First-principles data

Q: What does HSE06-D3(BJ) give for the band of the symmetric Si-C stretch of CH3 bonded to Si (one mode per cell) at the reacting site after the step O-H* + SiMe3(NMe2) → O-SiMe3* + HNMe2 on α-cristobalite SiO2(101) with 4.9 single silanols per nm² (1.6 nm² cell) (remark: such values missed their lab check in r2SCAN+rVV10; the product may have lower forms; less sure, as it couples to atoms that were held)?
A: The harmonic wavenumber is 605 cm-1.

Q: What does PBEsol give for the band of the Hf-O stretch of OH bonded to Hf (mixed with the bend of OH bonded to Hf; 2 modes per cell) at the reacting site before the step O-H* + MoO2Cl2 → O-MoO2Cl* + HCl on amorphous HfO$_2$ with 6.7 OH/nm² (cell covering 1.2 square nanometres) (remark: such values missed their lab check in r2SCAN+rVV10; one small patch, and a learned potential made the glass)?
A: The harmonic wavenumber (intensity-weighted mean) is 555 cm-1.

Task: estimate the r2SCAN result for C$_{Si}$–V$_{Si}$ in 3C-SiC (3C polytype, charge -1, Cs symmetry, local vibrational mode: the 3rd highest of 3, mostly of atoms other than the defect's C, in a phonon gap) (remark: its lab check passed, but had no case like this).
Answer: harmonic wavenumber 663 cm-1 and harmonic wavenumber (¹³C in place of ¹²C at the defect's C) 662 cm-1

Q: What does rev-vdW-DF2 give for the band of the Al-O stretch of OH bonded to two Al and Mo (mixed with the Al-O stretch of O bonded to two Al and Mo; one mode per cell) at the reacting site after the step O-H* + O-MoF5* → (O)2MoF4* + HF (earlier: MoF6 binds at O-H and loses F as HF) on hydroxylated α-Al2O3(0001), with 15.3 bridging OH per nm² (1.4 nm² cell) (remark: such values missed their lab check in r2SCAN+rVV10; the product may have lower forms; less sure, as it couples to atoms that were held)?
A: The harmonic wavenumber is 633 cm-1.

Task: estimate the r2SCAN+rVV10 result for the band of the skeletal bend at C bonded to three C and Ru (the 2nd highest in wavenumber of 4 such; one mode per cell) at the reacting site after the step Ru(EtCp)2 → C14H17Ru* + H* (Ru(EtCp)2 dissociates at a C-H bond of an ethyl's CH3) on Ir(111) with 0.25 ML of O in fcc hollows, (2×2) (cell covering 1.0 square nanometres) (remark: such values missed their lab check in r2SCAN+rVV10; the product may have lower forms).
Answer: harmonic wavenumber 656 cm-1

Q: What does r2SCAN+rVV10 give for the band of the symmetric Ru-C stretch of CH3 bonded to three Ru (one mode per cell) at the reacting site before the step Me* → CH2* + H* (earlier: Me is adsorbed alone) on bare Ru(0001) surface (cell covering 1.0 square nanometres) (remark: such values missed their lab check in r2SCAN+rVV10)?
A: The harmonic wavenumber is 390 cm-1 and the harmonic wavenumber with D in place of H is 364 cm-1.

Task: estimate the PBEsol result for the band of the bend of SiH bonded to three Si (4 modes per cell) at the reacting site after the step SiH3CH3(g) → SiH3* + CH3* (at two bonded surface atoms (bare Si and bare Si)) on Si(110) with adsorbed H covering the rest of the surface (cell covering 1.3 square nanometres) (remark: the product may have lower forms).
Answer: harmonic wavenumber (intensity-weighted mean) 589 cm-1

Q: What does PBEsol give for the band of the O-H stretch of OH bonded to Al and In (one mode per cell) at the reacting site before the step O-H* + O-AlMe2* → (O)2AlMe* + CH4 (earlier: AlMe3 monomer binds at O-H and loses Me as CH4) on amorphous InGaZnO$_4$ with 6.9 OH/nm² (cell covering 1.2 square nanometres) (remark: such values missed their lab check in r2SCAN+rVV10; one small patch, and a learned potential made the glass)?
A: The harmonic wavenumber is 3736 cm-1.